Relaxed structures from a DFT study of K on Al's site in Al7BN8 (Cm)

They can include metastable forms and reference structures, such as a clean host or a free molecule. Learned potentials proposed many of the starting structures, and made any amorphous part.

A periodic cell (Al41B6KN48, charge -1, net moment 1 μB), relaxed in DD-RSH-CAM with forces of up to 0.10 eV/Å left:
96
Lattice="9.7657 0 0.0055 4.8829 -9.1373 0.0027 -0.0177 0 -10.5579" pbc="T T T"
N 8.024 -3.034 -10.551
Al 4.86 -6.109 -10.506
Al 7.349 -4.547 -9.708
Al 2.502 -1.712 -9.715
N 5.578 -1.609 -9.656
N 10.401 -1.486 -9.657
N 4.881 -7.675 -9.59
N 10.311 -7.616 -9.612
Al 12.391 -7.594 -9.623
N 5.461 -4.584 -9.642
N 10.332 -4.602 -9.637
Al 12.202 -4.632 -9.641
Al 7.406 -1.581 -9.639
K 7.296 -7.971 -9.484
N 3.166 -1.826 -8.06
Al 4.931 -4.586 -7.863
Al 9.817 -4.554 -7.859
Al 4.959 -1.604 -7.916
Al 4.805 -7.565 -7.791
Al 9.851 -7.648 -7.775
N 3.007 -4.813 -7.799
N 7.91 -4.443 -7.822
N 7.981 -1.598 -7.825
Al 9.923 -1.488 -7.846
N 12.679 -7.495 -7.694
N 8.033 -7.691 -7.268
N 5.528 -6.083 -6.978
N 10.557 -6.078 -6.99
B 12.176 -6.126 -6.984
Al 2.509 -3.147 -7.036
N 5.743 -3.076 -7.026
B 7.347 -3.048 -7.007
N 10.431 -3.037 -7.007
N 5.505 -0.09 -6.989
Al 7.336 -0.037 -6.961
N 5.747 -9.028 -6.926
Al 7.373 -6.012 -6.879
B 7.249 -8.694 -6.594
N 7.857 -2.994 -5.502
N 12.742 -6.105 -5.382
Al 4.863 -6.074 -5.26
Al 9.748 -3.055 -5.297
N 3.135 -3.05 -5.302
Al 5.006 -3.038 -5.284
Al 4.835 0 -5.28
Al 4.965 -9.12 -5.201
N 7.797 -9.109 -5.221
N 12.87 -9.125 -5.237
Al 9.857 -6.067 -5.244
N 7.981 -5.997 -5.136
N 10.323 -7.633 -4.36
Al 12.216 -7.634 -4.365
N 5.484 -4.573 -4.354
Al 2.517 -4.545 -4.399
Al 7.369 -4.456 -4.385
N 10.435 -4.532 -4.404
Al 2.445 -1.607 -4.385
N 10.335 -1.554 -4.353
N 5.481 -1.501 -4.37
Al 7.365 -1.49 -4.37
N 5.467 -7.568 -4.313
Al 7.337 -7.479 -4.253
N 8.072 -4.179 -2.782
Al 4.891 -7.647 -2.557
Al 9.817 -7.59 -2.569
Al 4.994 -4.568 -2.567
N 3.059 -4.464 -2.564
Al 9.834 -4.501 -2.643
N 3.035 -1.716 -2.586
Al 4.946 -1.548 -2.597
Al 9.798 -1.547 -2.576
N 12.77 -7.709 -2.529
N 7.895 -1.285 -2.524
N 7.866 -7.516 -2.418
N 10.589 -9.127 -1.8
B 12.197 -9.135 -1.769
N 10.378 -6.055 -1.767
B 2.474 -3.106 -1.75
Al 2.46 -0.109 -1.8
N 5.689 -6.163 -1.676
Al 12.209 -6.066 -1.741
N 5.548 -3.042 -1.715
N 10.635 -3.041 -1.738
Al 7.393 -2.933 -1.722
N 0.637 -0.021 -1.704
B 7.211 -6.412 -1.471
N 7.879 -5.96 -0.285
N 2.997 -3.158 -0.223
N 3.37 -0.442 -0.244
N 7.761 -0.04 -0.182
Al 9.741 -6.109 -0.03
N 12.785 -6.063 -0.027
Al 4.892 -3.071 -0.003
Al 9.899 -3.063 0.004
Al 5.228 -0.055 -0.004
Al 9.642 -0.041 -0.013

A periodic cell (Al41B6KN48), relaxed in DD-RSH-CAM with forces of up to 0.10 eV/Å left:
96
Lattice="9.7657 0 0.0055 4.8829 -9.1373 0.0027 -0.0177 0 -10.5579" pbc="T T T"
Al 5.046 -0.032 -10.552
N 8.026 -3.013 -10.548
Al 9.904 -3.035 -10.542
Al 12.457 -7.592 -9.654
N 5.493 -4.578 -9.651
Al 7.354 -4.447 -9.651
Al 2.515 -1.492 -9.689
N 4.902 -7.651 -9.623
N 10.386 -7.597 -9.625
Al 2.461 -4.583 -9.649
N 10.359 -4.58 -9.63
N 5.513 -1.589 -9.614
Al 7.363 -1.551 -9.65
N 10.386 -1.488 -9.646
K 7.336 -7.48 -9.511
Al 4.95 -4.598 -7.869
Al 9.839 -4.565 -7.859
Al 4.953 -1.53 -7.858
Al 9.864 -1.53 -7.87
Al 4.839 -7.614 -7.817
Al 10.006 -7.648 -7.818
N 3.04 -4.703 -7.812
N 7.922 -4.485 -7.82
N 7.937 -1.656 -7.804
N 3.038 -1.397 -7.787
N 12.707 -7.478 -7.699
N 8.07 -7.817 -7.329
N 5.719 -9.129 -7.006
N 5.545 -6.116 -7.004
N 10.587 -6.073 -6.984
B 12.2 -6.119 -6.959
Al 2.5 -3.058 -7
N 5.716 -3.066 -7.017
N 10.426 -3.05 -7.007
B 7.326 -3.025 -6.985
N 5.567 -0.057 -6.962
Al 7.368 -6.046 -6.891
B 2.474 -0.05 -6.892
Al 7.385 -0.038 -6.945
N 12.746 -6.097 -5.385
N 7.861 -3.045 -5.43
Al 4.874 -6.101 -5.273
N 3.136 -3.062 -5.281
Al 5.007 -3.053 -5.263
Al 9.764 -3.048 -5.296
N 2.981 -0.044 -5.332
Al 4.886 -0.028 -5.257
N 8.02 -6.076 -5.203
Al 9.897 -6.093 -5.236
Al 0.136 -0.01 -5.249
N 8.03 -0.013 -5.237
N 10.379 -7.652 -4.365
Al 12.264 -7.657 -4.357
N 5.502 -7.594 -4.359
N 5.493 -4.599 -4.365
Al 7.364 -4.573 -4.38
Al 2.497 -4.539 -4.382
N 10.384 -4.536 -4.37
Al 2.483 -1.607 -4.357
N 10.373 -1.563 -4.363
Al 7.377 -1.498 -4.362
Al 7.376 -7.589 -4.344
N 5.501 -1.524 -4.348
Al 4.969 -7.633 -2.577
Al 9.84 -7.618 -2.585
Al 4.956 -4.552 -2.583
N 7.923 -4.645 -2.575
Al 9.848 -4.569 -2.599
N 3.045 -4.439 -2.55
N 3.025 -1.7 -2.561
Al 4.938 -1.544 -2.57
Al 9.85 -1.516 -2.582
N 12.823 -7.739 -2.53
N 7.921 -7.477 -2.527
N 7.933 -1.407 -2.54
N 10.441 -6.092 -1.775
Al 12.264 -6.087 -1.758
B 7.351 -6.03 -1.811
N 5.728 -0.008 -1.773
N 5.716 -6.088 -1.73
B 2.464 -3.057 -1.739
N 10.597 -3.054 -1.742
N 5.549 -3.049 -1.71
Al 7.386 -3.02 -1.709
N 0.673 -0.006 -1.721
Al 2.523 -0.037 -1.706
B 7.322 -0.03 -1.731
N 8.008 -5.755 -0.411
N 7.807 -0.058 -0.188
N 2.979 -3.085 -0.133
N 3.279 -0.208 -0.116
Al 4.889 -6.083 -0.002
Al 9.913 -6.09 -0.028
N 12.798 -6.029 -0.031
Al 4.868 -3.046 -0.002
Al 9.699 -0.035 -0.028

A periodic cell (Al41B6KN48, charge +2), relaxed in DD-RSH-CAM with forces of up to 0.19 eV/Å left:
96
Lattice="9.7657 0 0.0055 4.8829 -9.1373 0.0027 -0.0177 0 -10.5579" pbc="T T T"
K 7.124 -7.299 -10.524
N 8.018 -3.119 -10.53
Al 9.904 -3.064 -10.524
Al 5.08 -0.059 -10.544
Al 10.175 -6.152 -10.402
N 10.656 -7.718 -9.652
Al 12.563 -7.653 -9.662
Al 2.497 -1.471 -9.688
N 4.871 -7.67 -9.649
Al 2.508 -4.552 -9.605
N 5.531 -4.614 -9.65
N 5.507 -1.62 -9.597
Al 7.362 -1.577 -9.649
N 10.375 -1.509 -9.638
N 10.426 -4.535 -9.55
Al 7.368 -4.373 -9.4
N 8.5 -6.02 -9.336
N 8.466 -6.684 -8.28
Al 10.204 -7.551 -7.915
Al 4.953 -4.573 -7.851
Al 9.81 -1.546 -7.876
Al 4.899 -7.614 -7.835
N 3.078 -4.689 -7.789
Al 9.849 -4.499 -7.787
N 7.91 -1.571 -7.79
Al 4.943 -1.494 -7.845
N 12.752 -7.457 -7.663
N 2.99 -1.397 -7.747
N 7.9 -4.189 -7.637
N 10.376 -9.103 -6.989
N 5.575 -6.111 -7.02
N 10.645 -6.016 -6.959
Al 7.365 -5.831 -6.954
Al 2.492 -3.104 -6.966
N 5.679 -3.015 -6.995
N 0.851 -0.047 -6.993
Al 12.235 -9.129 -6.931
B 12.242 -6.096 -6.927
B 7.329 -2.951 -6.934
N 10.43 -3.003 -6.948
B 2.294 -0.444 -6.79
N 12.74 -6.092 -5.367
N 7.84 -2.995 -5.358
N 2.935 -0.086 -5.447
Al 4.859 -6.104 -5.289
N 8 -6.106 -5.291
N 3.108 -3.084 -5.255
Al 4.977 -3.047 -5.257
Al 4.861 -0.021 -5.281
Al 9.883 -6.1 -5.246
Al 9.736 -3.037 -5.248
Al 0.067 -0.029 -5.233
N 7.976 -0.015 -5.218
Al 7.324 -7.629 -4.482
N 10.33 -7.651 -4.353
Al 12.228 -7.654 -4.354
N 5.47 -7.612 -4.391
Al 2.456 -4.557 -4.366
N 5.485 -4.603 -4.384
Al 7.353 -4.57 -4.429
N 5.453 -1.508 -4.353
N 10.334 -4.556 -4.335
Al 2.457 -1.641 -4.344
N 10.36 -1.554 -4.336
Al 7.331 -1.492 -4.326
Al 4.914 -7.692 -2.614
Al 9.811 -7.634 -2.57
N 7.843 -7.464 -2.611
N 7.851 -4.788 -2.569
Al 9.809 -4.625 -2.563
Al 4.899 -4.546 -2.621
N 3.02 -1.754 -2.57
Al 4.934 -1.566 -2.57
Al 9.815 -1.551 -2.567
N 12.787 -7.755 -2.528
N 2.997 -4.472 -2.533
N 7.903 -1.465 -2.518
B 7.161 -6.113 -2.302
N 5.706 -6.111 -1.824
Al 12.212 -6.119 -1.751
N 5.709 -0.035 -1.775
N 10.344 -6.127 -1.664
B 2.442 -3.105 -1.729
N 5.521 -3.085 -1.714
Al 7.345 -3.094 -1.685
N 10.562 -3.091 -1.727
Al 2.509 -0.162 -1.742
B 7.307 -0.091 -1.716
N 0.674 -0.029 -1.724
N 7.837 -0.135 -0.219
N 2.981 -3.084 -0.125
N 3.304 -0.216 -0.132
Al 4.832 -6.061 -0.004
N 12.764 -6.02 -0.023
Al 4.871 -3.057 0.001
Al 9.692 -0.089 -0.038

A periodic cell (Al41B6KN48, charge +1, net moment 1 μB), relaxed in DD-RSH-CAM:
96
Lattice="9.7657 0 0.0055 4.8829 -9.1373 0.0027 -0.0177 0 -10.5579" pbc="T T T"
Al 4.881 -6.082 -10.554
N 8.023 -3.021 -10.545
Al 9.894 -3.038 -10.542
N 4.938 -7.65 -9.624
K 7.38 -7.632 -9.593
N 10.342 -7.598 -9.63
Al 12.449 -7.578 -9.64
Al 2.463 -4.587 -9.636
N 5.488 -4.577 -9.644
N 10.362 -4.574 -9.627
Al 7.348 -4.456 -9.638
Al 2.476 -1.565 -9.627
N 5.517 -1.595 -9.616
Al 7.374 -1.57 -9.631
N 10.379 -1.48 -9.643
Al 4.946 -4.595 -7.862
Al 9.836 -4.556 -7.853
Al 4.96 -1.53 -7.853
Al 9.852 -1.525 -7.854
Al 4.846 -7.606 -7.816
Al 9.993 -7.639 -7.809
N 3.036 -4.698 -7.805
N 7.919 -4.471 -7.812
N 7.934 -1.654 -7.797
N 3.036 -1.387 -7.795
N 12.706 -7.473 -7.709
N 8.052 -7.806 -7.351
N 5.717 -9.126 -7.002
N 5.539 -6.11 -7
N 10.584 -6.066 -6.987
B 12.197 -6.106 -6.958
Al 2.498 -3.06 -6.985
N 5.714 -3.064 -7.017
B 7.327 -3.031 -6.984
N 10.427 -3.042 -7.003
N 5.562 -0.05 -6.967
Al 7.361 -6.038 -6.897
B 2.459 -0.035 -6.89
Al 7.382 -0.03 -6.946
N 12.743 -6.091 -5.384
N 7.862 -3.044 -5.425
Al 4.871 -6.097 -5.271
N 3.139 -3.055 -5.273
Al 5.011 -3.053 -5.263
Al 9.763 -3.044 -5.29
N 2.98 -0.034 -5.335
Al 4.886 -0.021 -5.26
N 8.018 -6.074 -5.207
Al 9.896 -6.085 -5.238
Al 0.133 -0.003 -5.245
N 8.028 -0.007 -5.239
Al 12.261 -7.653 -4.363
N 5.502 -7.59 -4.352
Al 7.374 -7.578 -4.352
N 10.377 -7.645 -4.368
N 5.491 -4.597 -4.362
Al 7.363 -4.571 -4.378
Al 2.496 -4.535 -4.378
N 10.384 -4.531 -4.367
Al 2.484 -1.599 -4.365
N 10.378 -1.556 -4.355
N 5.504 -1.519 -4.358
Al 7.38 -1.496 -4.369
Al 4.96 -7.624 -2.577
Al 9.845 -7.609 -2.595
N 7.922 -4.65 -2.566
Al 9.847 -4.567 -2.6
Al 4.956 -4.549 -2.583
Al 4.958 -1.55 -2.59
Al 9.842 -1.517 -2.581
N 12.817 -7.743 -2.525
N 7.919 -7.48 -2.511
N 3.042 -4.428 -2.539
N 3.038 -1.687 -2.543
N 7.932 -1.399 -2.536
N 10.437 -6.09 -1.77
Al 12.26 -6.083 -1.751
B 7.339 -6.022 -1.803
Al 2.489 -0.028 -1.797
N 5.731 -0.007 -1.797
B 7.331 -0.021 -1.757
N 5.712 -6.086 -1.727
B 2.459 -3.063 -1.739
N 5.55 -3.046 -1.71
Al 7.386 -3.021 -1.708
N 10.599 -3.049 -1.737
N 0.665 0 -1.706
N 7.992 -5.77 -0.391
N 3.338 -0.327 -0.182
N 7.773 -0.051 -0.17
N 2.988 -3.064 -0.13
Al 9.901 -6.074 -0.029
N 12.802 -6.027 -0.024
Al 4.884 -3.06 -0.001
Al 5.22 -0.04 -0.007
Al 9.67 -0.031 -0.022

A periodic cell (Al41B6KN48, net moment 2 μB), relaxed in HSE06 with forces of up to 0.14 eV/Å left:
96
Lattice="9.7657 0 0.0055 4.8829 -9.1373 0.0027 -0.0177 0 -10.5579" pbc="T T T"
Al 4.86 -6.108 -10.515
Al 2.463 -1.682 -9.796
Al 7.354 -4.547 -9.711
N 5.562 -1.613 -9.654
Al 7.403 -1.575 -9.654
N 10.392 -1.483 -9.653
N 4.875 -7.675 -9.593
N 10.316 -7.611 -9.61
Al 12.389 -7.591 -9.623
N 5.468 -4.586 -9.646
N 10.33 -4.601 -9.637
Al 12.196 -4.637 -9.645
K 7.293 -7.922 -9.505
N 3.205 -1.899 -8.098
Al 4.947 -4.603 -7.869
Al 9.806 -4.554 -7.866
Al 5.058 -1.592 -7.9
Al 4.807 -7.574 -7.795
Al 9.854 -7.633 -7.783
N 3.021 -4.804 -7.81
N 7.904 -4.439 -7.824
N 7.955 -1.601 -7.829
Al 9.883 -1.488 -7.849
N 12.676 -7.486 -7.69
N 8.03 -7.709 -7.284
N 5.532 -6.097 -6.981
N 10.56 -6.066 -6.99
B 12.174 -6.13 -6.976
Al 2.473 -3.216 -6.988
N 5.738 -3.087 -7.027
B 7.35 -3.056 -7.01
N 10.422 -3.028 -7.008
N 5.5 -0.078 -6.985
Al 7.338 -0.025 -6.954
N 5.759 -9.05 -6.935
Al 7.375 -6.014 -6.888
B 7.237 -8.674 -6.578
N 7.85 -2.996 -5.509
N 12.742 -6.096 -5.389
Al 9.718 -9.131 -5.266
Al 4.866 -6.079 -5.26
Al 9.737 -3.054 -5.285
N 3.134 -3.041 -5.3
Al 5.01 -3.037 -5.279
Al 4.967 -9.125 -5.197
N 7.793 -9.114 -5.227
N 12.874 -9.125 -5.239
Al 9.861 -6.064 -5.241
N 7.985 -6.001 -5.149
N 10.328 -7.629 -4.362
Al 12.219 -7.632 -4.365
N 5.479 -4.576 -4.358
Al 2.527 -4.545 -4.38
Al 7.365 -4.462 -4.39
N 10.445 -4.526 -4.407
Al 2.44 -1.603 -4.369
N 5.48 -1.497 -4.373
Al 7.365 -1.491 -4.368
N 5.47 -7.571 -4.317
Al 7.34 -7.475 -4.253
N 10.333 -1.557 -4.348
N 8.073 -4.176 -2.788
Al 4.891 -7.647 -2.559
Al 9.816 -7.582 -2.572
Al 5.001 -4.571 -2.567
N 3.066 -4.457 -2.552
Al 9.836 -4.497 -2.643
N 3.036 -1.717 -2.571
Al 4.949 -1.544 -2.597
Al 9.793 -1.546 -2.57
N 12.768 -7.71 -2.531
N 7.893 -1.277 -2.525
N 7.869 -7.505 -2.424
N 10.584 -9.121 -1.805
B 12.192 -9.127 -1.78
N 10.378 -6.048 -1.769
B 2.476 -3.107 -1.756
Al 2.466 -0.09 -1.805
N 5.692 -6.16 -1.68
Al 12.209 -6.069 -1.742
N 5.547 -3.04 -1.717
N 10.643 -3.035 -1.73
Al 7.391 -2.928 -1.729
N 0.64 -0.019 -1.699
B 7.215 -6.401 -1.482
N 7.882 -5.949 -0.296
N 3.001 -3.159 -0.207
N 3.368 -0.413 -0.24
N 7.74 -0.036 -0.183
Al 9.742 -6.109 -0.033
N 12.783 -6.061 -0.028
Al 4.898 -3.081 -0.01
Al 9.886 -3.07 -0.001
N 8.035 -3.031 0.003
Al 5.226 -0.044 -0.009
Al 9.626 -0.038 -0.021
